Calculated properties

InGa₂Al₃N₆ (Pm, No. 6) | HSE06@PBE | calculated widest gap near the Fermi level: 3.098 eV | calculated gap between filled and empty levels: 3.098 eV
(10-10)-oriented AlVC₂ surface (P6₃mc, No. 186), 5.7-Å-thick slab | LDA | electron affinity: 5.07 eV
Y₃BiO₄Cl₄, atomically thin sheet | MACE-MPA-0 (machine-learned potential) | formation energy: -2.75 eV/atom
(11-20)-oriented NiCuIn surface (P3m1, No. 156), 10.6-Å-thick slab | PBE | work function: 4.44 eV
(001)-oriented cubic Na₃SbS₄ surface, 10.7-Å-thick slab | HSE06@PBE | calculated band gap: 3.16 eV
ordered Si₂.₅Ge₀.₅N₄ (I-4, No. 82) | PBEsol | mean electronic relative permittivity: 4.901
(11-20)-oriented NiCuAl₃ surface (P3m1, No. 156), 8.2-Å-thick slab | SevenNet-l3i5 (machine-learned potential) | surface energy: 1.33 J/m2
GaSbSeTe2 (Imm2) | PET-OMat-S (machine-learned potential) | volume: 28.1 Å³/atom
alpha-WO₃ (P4/ncc, No. 130), neutral oxygen monovacancy (next to 2 W), W-rich limit, 32-atom supercell | PBEsol (remark: doubtful: the cell, or its vacuum, may be too small for this result) | formation energy: 1.47 eV
ordered Sr₀.₆Ca₀.₄O (C2/m, No. 12) | rigid-ion Morse (force field) | shear modulus (Hill average): 49.10 GPa | Young's modulus (Hill average): 124.5 GPa | Poisson's ratio (Hill average): 0.268 | longitudinal speed of sound in a polycrystal: 5.856 km/s | transverse speed of sound in a polycrystal: 3.298 km/s | elastic Debye temperature: 437.6 K
TaAl (R-3m, No. 166), neutral aluminum monovacancy, 32 atoms/cell | PBE | mean outward shift of the defect site's first shell of neighbours: -0.007 Å | largest shift of a host atom: 0.033 Å
(11-20)-oriented In₂GaAl₂As₅ surface (R3m, No. 160), 6.2-Å-thick slab | PET-MAD-S 1.6 (machine-learned potential) | surface energy: 0.71 J/m2
corundum-type In2O3 (R-3c), (0001) surface, 7.2 Å film | HSE06@PBE | calculated smallest direct gap: 3.153 eV; vs measured: bulk In2O3 (cubic, Ia-3): band gap = 2.8 eV (direct)
NaLaTe₂ (R-3m, No. 166) | HSE06@PBE | calculated smallest direct gap: 2.906 eV
HfPt₂S₆ (C2/m, No. 12) | PBE+D3(BJ) (remark: doubtful) | mean electron effective mass: 0.49 m_e
cubic perovskite SrNbO₃ | LAK | density of states within about 0.4 eV of the Fermi level: 0.243 states/eV per atom
(001)-oriented ordered Ge₀.₅Si₀.₅O₂ surface (P2₁, No. 4), 21.1-Å-thick slab | PBEsol | electron affinity: 5.24 eV
Cu2ReBr6 (R-3), sheet, 1 layer | rev-vdW-DF2 | mean distance to the nearest neighbour: 2.390 Å | height between the outermost atoms: 2.994 Å | lattice constant a: 6.588 Å
(100)-oriented Ru₂NiSi₆ surface (Immm, No. 71), 3.9-Å-thick slab | SevenNet-l3i5 (machine-learned potential) | surface energy: 1.50 J/m2
ordered GaSe₀.₅S₀.₅ (P3m1, No. 156), atomically thin sheet, 3-layer slab | r2SCAN+D3(BJ) | calculated smallest direct gap: 2.011 eV
Ga₆N₅P (P3m1, No. 156), neutral gallium monovacancy (site 6 of 6), 36-atom supercell, elemental reference states | r2SCAN | formation energy: 5.03 eV
Sr₂TiFeO₆ (Fm-3m, No. 225), barium dopant on a strontium site, 1 out of 8 | r2SCAN | lattice constant a: 7.768 Å | mean distance from the doped site to its 12 nearest neighbours: 2.785 Å | change in volume per atom: 0.997 %
(001)-oriented ordered CoGe₀.₅Si₀.₅ surface (P2₁, No. 4), 9.0-Å-thick slab | SevenNet-0 (machine-learned potential) | surface energy: 1.40 J/m2
diamond (C) | PBEsol | calculated band gap: 4.02 eV; vs measured: band gap = 5.6 eV (diamond, 300 K)